Simulation summary

hexagonal GaN (P63mc) with Bi substituting for 6.25% of the N atoms (2.7×10²¹ cm⁻³), neutral dopants on a regular lattice, r2SCAN cell of the dopant-free crystal, SOC off
functional: HSE06 on r²SCAN geometries
remark: not checked against measurements
calculated mean energy of the third-lowest impurity band in the gap (above the valence band edge): 2.26 eV
calculated bottom of the third-lowest impurity band in the gap (above the valence band edge): 1.36 eV
calculated top of the third-lowest impurity band in the gap (above the valence band edge): 2.94 eV
filling of the third-lowest impurity band in the gap: 100 %
share on Bi of the third-lowest impurity band in the gap: 38 %
share on Bi's neighbors of the third-lowest impurity band in the gap: 24 %